rhombohedral LiAgTa₂O₆ (space group R3) | LDA | atomic volume: 11.1 A^3/atom
BaCu2AlS4 (space group I-42m) | r²SCAN | atomic volume: 21.0 A^3/atom
tetragonal LaTaAs (space group P4/nmm) | PBEsol | atomic volume: 22.1 A^3/atom
MgSn2S3 (space group Immm) | r²SCAN | atomic volume: 22.5 A^3/atom
MoC (space group Cmcm), at 8 GPa | LDA | atomic volume: 10.1 A^3/atom
tetragonal YAgNiB₂C (space group I4̄m2) | N12 | atomic volume: 11.9 A^3/atom
trigonal Sc₂AlF₉ (space group P3̄m1), ε_biax = -0.8% in the (0001) plane | r2SCAN+D3(BJ)-ATM | atomic volume: 14.5 A^3/atom
trigonal Ge₂SiC (space group P3m1) | PBEsol | atomic volume: 16.0 A^3/atom
ZnSiN2 (space group R-3m), +2.4% uniaxial strain along [0001] | PBEsol | atomic volume: 8.7 A^3/atom
Co2Ge2Si (space group P-3m1) | HISS | atomic volume: 12.3 A^3/atom
CsYIn2Br6 (space group R3) | PBEsol | atomic volume: 39.4 A^3/atom
monoclinic Sn₂Pb₃Se₆ (space group C2) | HSE06 | atomic volume: 30.5 A^3/atom